Simulation summary

When the band of the skeletal bend at Mo bonded to three N and O (mixed with the skeletal bend at C bonded to three C and N; the lower in wavenumber of 2 such; 2 modes per cell) at the reacting site after the step O-H* + Mo(NtBu)2(NMe2)2 → O-Mo(NtBu)2(NMe2)* + HNMe2 on α-cristobalite SiO2(101) with 4.9 single silanols per nm² (1.6 nm² cell) is calculated with r2SCAN+rVV10 (remark: such values missed their lab check in r2SCAN+rVV10; the product may have lower forms; less sure, as it couples to atoms that were held), the harmonic wavenumber of the band's lowest mode is 508 cm-1, the harmonic wavenumber of the band's highest mode is 533 cm-1, the harmonic wavenumber (as seen by a field normal to the surface) is 532 cm-1 and the harmonic wavenumber (as seen by a field parallel to the surface) is 518 cm-1.
We ran r²SCAN on an O atom (bonded to 1 In, 1 Ga and 1 Zn; 3.07 Å from the defect) at interstitial H (charge -1; as H on metal; nearest metals Zn at 1.7 Å, Ga at 1.8 Å, Zn at 2.2 Å, Ga at 2.9 Å and Ga at 3.1 Å) in InGaZnO4 (amorphous, low density, 5.53 g/cm³) (remark: not checked against measurements; a learned potential made the glass; usually not the lowest form at this charge; without the cell's charged background, about 0.2 eV higher per unit of positive charge; with the core hole its sign may differ) and found that its initial-state O 1s binding-energy shift (relative to its element's mean in the defect-free film) is -0.15 eV and its initial-state O 1s binding-energy shift (relative to the same atom without the defect) is -0.15 eV.